r2SCAN gives the 18 Zn atoms in a-InGaZnO (In:Ga:Zn = 1:2:1) (pristine, quenched model 5) (remark: not checked against measurements; a learned potential made the glass) an initial-state σ(ΔE_B) of Zn 1s across atoms of 0.38 eV, a lowest Zn 1s core-electron binding energy (CEBE) shift from the site average in the initial-state picture of -0.66 eV and a maximum initial-state Zn 1s binding-energy shift relative to the mean over these atoms of 0.60 eV.